Relaxed structures from a DFT study of a free-standing 0.64 nm diameter [2-1-10] nanowire of Re (P63/mmc); 6 atoms per repeat

They can include metastable forms, forms that only their symmetry keeps from distorting, and reference structures, such as a clean host or a free molecule. Many lattices were held, and may come from another functional.

A wire (6 Re atoms), relaxed in PBEsol:
6
Lattice="2.7583 0 0 0 16.3 0 0 -8.15 14.1162" pbc="T F F"
Re 1.707 3.193 4.919
Re 2.477 5.366 4.934
Re 0.065 2.551 7.054
Re 1.257 4.804 7.061
Re 1.705 3.181 9.193
Re 2.475 5.355 9.188

A wire (6 Re atoms), relaxed in PBEsol:
6
Lattice="2.7583 0 0 0 16.3 0 0 -8.15 14.1162" pbc="T F F"
Re 0 5.35 4.861
Re 1.379 3.283 4.98
Re 0 2.479 7.058
Re 1.379 4.704 7.058
Re 1.379 3.283 9.136
Re 0 5.35 9.256

A wire (6 Re atoms), relaxed in r2SCAN:
6
Lattice="2.7583 0 0 0 16.3 0 0 -8.15 14.1162" pbc="T F F"
Re 1.737 3.19 4.898
Re 2.444 5.369 4.93
Re 0.072 2.554 7.054
Re 1.252 4.801 7.06
Re 1.736 3.178 9.214
Re 2.443 5.358 9.193
